Calculated properties

* alpha-quartz SiO2, Ge_Si–Sn_Si complex, charge -1, spin 1/2, about C1 symmetry, nucleus: Sn with 4 O at 1.97 to 2.08 Å, part of the defect and with the most spin: HSE (remark: a lower, rearranged state exists; the isotropic part lacks core polarization) principal ¹¹⁹Sn hyperfine coupling constant of smallest magnitude -12903 MHz, intermediate-magnitude principal value of the ¹¹⁹Sn hyperfine tensor -12974 MHz, A(¹¹⁹Sn) principal value (largest in magnitude) -13458 MHz
* tetragonal rutile SnO2, Zn_Sn defect, charge +2, spin 2, about C2v symmetry, nucleus: Sn with 6 O at 2.01 to 2.16 Å, 2.16 Å from the atom with the most spin, mean of 2 alike: HSE (remark: a lower, rearranged state exists; the isotropic part lacks core polarization) principal ¹¹⁹Sn hyperfine coupling constant of smallest magnitude 35.6 MHz, intermediate-magnitude principal value of the ¹¹⁹Sn hyperfine tensor 36.4 MHz, A(¹¹⁹Sn) principal value (largest in magnitude) 39.9 MHz
* zinc-blende SiGe, Sn_Ge–H_i complex, an ordered alloy, charge 0, spin 1/2, about C3v symmetry, nucleus: Sn with 4 Si at 2.55 to 2.85 Å, part of the defect and with the most spin: HSE (remark: this charge is never the stable one; sensitive to the k-mesh; rough, as it's sensitive to the k-mesh; the isotropic part lacks core polarization) principal ¹¹⁹Sn hyperfine coupling constant of smallest magnitude -1244 MHz, intermediate-magnitude principal value of the ¹¹⁹Sn hyperfine tensor -1244 MHz, A(¹¹⁹Sn) principal value (largest in magnitude) -2027 MHz